First-principles data

Crystal  Space group  Case  Method  Remark  Result
amorphous SiO2 with 4.1 OH per nm²  -  band of the umbrella of CH3 bonded to O (3 modes per cell) at the reacting site after the step O-H* + Si(nPr)(OMe)3 → O-Si(OMe)3* + C3H8, 1.5 nm² cell  rev-vdW-DF2  such values missed their lab check in r2SCAN+rVV10; one small patch, and a learned potential made the glass; the product may have lower forms  ω_harm (intensity-weighted mean) 1429 cm-1
hydroxylated m-HfO2(-111) surface (OH coverage: 2.3 nm⁻² terminal, 2.3 nm⁻² bridging)  -  band of the bend of OH bonded to two Hf (the 2nd highest in wavenumber of 5 such; one mode per cell) at the reacting site after the step O-H* + TiCl4 → O-TiCl3* + HCl, lateral cell size 1.3 nm²  rev-vdW-DF2  such values missed their lab check in r2SCAN+rVV10; the product may have lower forms  harmonic frequency 1036 cm-1
α-Al2O3(0001) (hydroxylated, bridging OH: 15.3 nm⁻²)  -  band of the bend of OH bonded to two Al (the 3rd highest in wavenumber of 3 such; 4 modes per cell) at the reacting site after the step O-H* + (O)2HfCl2* → (O)3HfCl* + HCl (earlier: HfCl4 binds at O-H and loses Cl as HCl, then the grafted group loses Cl as HCl to another O-H), lateral cell size 1.4 nm²  PBEsol  not checked against measurements; the product may have lower forms; less sure, as it couples to atoms that were held; rough, from few k-points  infrared intensity per cell, sum of the two in-plane polarizations 690 km/mol
RuO4 adsorbed on Ru(10-15) with a precoverage of 8.9 CO nm⁻²  -  simulation cell of 1.35 nm² in the surface plane  rev-vdW-DF2  the layer rearranges into a higher form than its reference, and a lower one may exist; the search may have missed a lower arrangement of the layer  net Bader charge of the adsorbate -2.06 e; ΔΦ (after minus before adsorption) -0.23 eV; highest adsorbate normal-mode frequency (harmonic approximation) 655 cm-1
Si on C's site near the interface of nitrided SiO2 on the polar faces of 4H-SiC  -  6.4 Å into the 4H-SiC from interface 1, the Si face, (0001), of 4H-SiC against nitrided SiO2, at a site bonded to 4 Si  HSE06  one site in one model  spin-only total magnetic moment of the supercell, charge state 0 0.00 Bohr magnetons; nearest-neighbor distance of the Si atom, to Si, charge state 0 2.142 Å; intrinsic atomic orbital (IAO) partial charge of Si in charge state 0 -0.26 e
bare AlN(10-10)  -  ordered monolayer of the thiol C12H10S (R-SH → RS* + H*, R = biphenyl-4-yl, H* on a surface anion), 4.32 molecules per nm², 2 per cell  BEEF-vdW on rev-vdW-DF2 geometries  not checked against measurements  grafting energy per molecule from the vapour onto the ungrafted surface (favourable when negative) -3.10 eV
carborundum  P6_3mc  Nb_Si at the Si core of the basal-plane 90° Shockley partial dislocation, 4H polytype, Burgers vector 1/3⟨1-100⟩, line along ⟨11-20⟩, glide plane (0001), core structure: glide set, with the double-period reconstruction, one defect per 12.3 Å of line  r2SCAN  -  d_min(Nb–X) in bulk, X = any neighboring atom, charge state +1 2.02 Å; Löwdin atomic charge on Nb in the bulk (q = +1) 1.23 e
the reaction HCOOH* → HCO* + OH* on Rh(111) precovered with 1.3 (Cp) per nm²  -  1.57 nm² cell  rev-vdW-DF2  this method missed its lab check on clean surfaces' barriers; any barrier to entering the layer is left out  transition-state energy referenced to the vapor-phase reactant -0.40 eV
amorphous InGaZnO4 (cooled at 3 K/ps)  -  O atom (neighbours Ga at 1.84 Å (which has 4 O), Zn at 1.95 Å (4 O), In at 2.12 Å (5 O)), defect-free, quenched sample 7, 1 eV broadening, energy scale calibrated to ZnO's measured peak  LAK with a full core hole on r2SCAN geometries  not checked against measurements; a learned potential made the glass  O K-edge absorption intensity at the top of peak 1 of 2 (as a cross section) 0.88 Mb; oxygen K-edge photoabsorption cross section at peak 2 of 2 0.87 Mb
amorphous In-Ga-Zn oxide (In:Ga:Zn = 1:4:1)  -  Ga atom (bonded to 4 O at 1.82 to 1.85 Å), defect-free, quenched sample 8  r2SCAN  such values missed their lab check; a learned potential made the glass  nuclear quadrupole coupling constant C_Q of ⁷¹Ga 11.3 MHz; EFG asymmetry parameter η 0.34
rearranged bare monoclinic ZrO2(001) after replacement of 0.9 O/nm² with 2 F each  -  reaction O(surface) + F2(g) → 2 F(surface) + 1/2 O2(g), lateral cell area of 1.07 nm²  HSE06//r2SCAN+rVV10  not checked against measurements; a rebuilt layer, which a real surface needn't reach  mean ΔE_rxn from zero up to this coverage -5.90 eV
the gas-phase protolysis Hf(N(CH3)2)3Cp + HCOOH → Hf(N(CH3)2)2(HCOO)Cp + HN(CH3)2  -  -  ωB97X-D3(BJ)  -  d(Hf–O) of the new bond in the first product 2.27 Å; Mayer bond index for the Hf-O bond formed in the first product 0.96; partial atomic charge (Hirshfeld) on Hf in product 1 0.63 e; d(H–N) of the new bond in the second product 1.01 Å; Mayer bond order (MBO) of the newly formed H–N bond in the second product 0.98